Simulation summary

Task: estimate the result of a collision-limit estimate on CCSD(T)//PBE0-D3(BJ) for the gas-phase reaction ReCp(CO)2(PF3) → ReCp(CO)2 + PF3 (remark: not checked against measurements).
Answer: upper-bound log10 k(p→∞) at 400 °C, with k in s⁻¹ -2.9

Task: estimate the rev-vdW-DF2 result for SiH<sub>3</sub>Cl* dissociation into SiH<sub>2</sub>Cl* and H* on the Si-terminated (112) surface of tetragonal WSi<sub>2</sub> with 16.9 preadsorbed F atoms per nm² (lateral cell area: 1.24 nm²) (remark: the layer has a lower arrangement that the search missed; the barrier may be too high, as the path starts above the reactants' lowest state; the surface itself rearranges; the layer rearranges into a higher form than its reference, and a lower one may exist; may include a further rebuilding of the surface).
Answer: silicon-hydrogen distance in the activated complex (bond being broken) 2.11 Å, imaginary frequency of the transition state (magnitude, rigid slab) 813 cm⁻¹, Q<sub>ads</sub>^TS (Bader, net) -0.20 e and zero-point energy correction to the forward activation energy -0.03 eV